Calculated properties

With r²SCAN, we obtain for cubic AgPtZn₂ [Fm3̄m] a B0 of 150 GPa. Calculations on orthorhombic AlLaPt [Pbcm] with r²SCAN yield a density of states at the Fermi energy including spin-orbit interaction of 0.60 per eV per atom and a cohesive energy with SOC of 5.26 eV atom⁻¹. With r2SCAN+U shifted to the HSE06 gap, we obtain for monoclinic BiFeMgO₅ [P2₁/c] a n(0) of 2.07, an ion-clamped dielectric constant of 4.29, an index of refraction at 589 nm of 2.21, a birefringence in the long-wavelength limit of 0.205, a birefringence at 589 nm of 0.246 and a photon energy hν at the 1 per micron onset of direct absorption of 2.60 eV. Calculations on cubic Al₄Cu₄Sr₃ [I4̄3m] with r²SCAN (remark: elastically unstable) yield an elastic constant C11 of 115 GPa, an elastic constant C12 of 30.2 GPa and an elastic constant C44 of -4.5 GPa. With r²SCAN, we obtain for hexagonal B₄FeTa [P6/mmm] a 5d-projected local density of states at the Fermi level per eV per tantalum atom of 0.28, a 3d-projected local density of states at the Fermi level per eV per iron atom of 0.68 and a 2p-projected local density of states at the Fermi level per eV per boron atom of 0.049. Calculations on tetragonal Al₂LaPt₂ [I4/mmm] with r²SCAN yield a shear elastic modulus of 23.7 GPa, a tensile modulus of 66.8 GPa, a Poisson's ratio ν of 0.41, a ρ of 9.83 g/cm^3, a bulk modulus under hydrostatic loading of 123 GPa and a universal anisotropy of 1.4. Calculations on monoclinic O₆RhSr₂Y [P2₁/c] with r²SCAN yield a Sr-site Vzz of -4.13 ×10²¹ V/m², a ηQ(Sr) of 0.59, a Sr quadrupolar coupling constant CQ (absolute value) of 30.4 MHz, a max. NQR freq. (Sr) of 4.93 MHz, an Y-site Vzz of 0.80 ×10²¹ V/m² and a ηQ(Y) of 0.90. Calculations on monoclinic Ce₂S₆Tl₃Y [C2/m] with r2SCAN+rVV10 yield an electron DOS mass mde of 6.7 mₑ, an effective density of states in the conduction band at 300 K of 4.3e+20 cm^-3, a spacing of the two lowest conduction bands in the spin channel of the CBM of 0.00 eV, an absolute energy difference between the majority- and minority-spin conduction band edges of 0.28 eV, a hole density-of-states effective mass of 13 mₑ and an effective density of states at the valence band edge at 300 K of 1.2e+21 cm^-3.